Simulation summary

HSE06 hybrid DFT gives VNa2AgSe4 (space group I-42m, #121) a computed Eg^dir of 1.427 eV and a reciprocal of the direction-averaged inverse hole effective mass of 0.723 m_0.
SCAN+rVV10 gives Ba6SSe3Te2 (space group C2/m, #12) (remark: doubtful: it includes the strain energy of another functional's geometry) a formation energy from the elements of -2.24 eV atom⁻¹.
HSE06 hybrid DFT gives Pb2CaBr6 (space group R-3m, #166) a computed Eg^dir of 3.522 eV.
r2SCAN meta-GGA gives NiCoCaSi2 (space group P42/mmc, #131) an average DOS within approximately ±0.4 eV of the Fermi level of 0.613 states/eV per atom and a configurational energy (I-4m2 ordering taken as zero) of -1.392 meV/atom.
DFT (PBEsol) gives BaAu2Al2 (space group P4/nmm) (at 2 GPa) a volume of 21.7 Å³ per atom.
rev-vdW-DF2 predicts that niobium oxide tribromide (space group Aem2, #39) has a reciprocal of the direction-averaged inverse hole effective mass of 1.657 m_0.
DFT (PBEsol) predicts that Hg5S2SeTe2 (space group C2/m, #12) has an average DOS within approximately ±0.2 eV of the Fermi level of 0.404 states/eV per atom.
r2SCAN-L predicts that AlTiO3 (space group R-3, #148) has a net magnetization of 0.20 μB per atom.
DFT (PBEsol) predicts that TiYF6 (space group Fm-3m, #225) (+0.5% biaxial strain in the (110) plane) has a volume of 17.6 Å³ per atom.
r2SCAN meta-GGA predicts that CaBi2O6 (space group P-31m) has a reciprocal of the direction-averaged inverse hole effective mass of 3.598 m_0.
DFT (PBEsol) predicts that SnIrCoMg (space group F-43m, #216) (+1.5% biaxial strain in the (110) plane) has a volume of 15.0 Å³ per atom.
DFT (PBEsol) gives Mg2BeTe3 (space group Cmc21, #36) (remark: doubtful) an index of refraction at 193 nm of 1.346.
HSE06 hybrid DFT gives Ga4InP4Sb (space group Imm2, #44) a volume of 22.8 Å³ per atom.
PET-OMat-S (machine-learned potential) gives Al6Ag2NiMo (space group Amm2, #38) a volume of 15.3 Å³ per atom.
MACE-MPA-0 (machine-learned potential) gives Nb4P5 (space group I4/m) an elastic stiffness c44 of 50.90 GPa, a Poisson's ratio (Voigt–Reuss–Hill average) of 0.246, a longitudinal sound speed in the polycrystalline material of 6.021 km s⁻¹, a transverse acoustic velocity vT in polycrystalline form of 3.494 km s⁻¹ and a Debye temperature derived from elastic moduli of 451.4 K.
r2SCAN meta-GGA gives lithium cyanide (space group Pnma, #62) (+3.6% shear strain between [001] and [010]) an E_strain of 0.477 meV/atom and a shear stress τ of 0.143 GPa.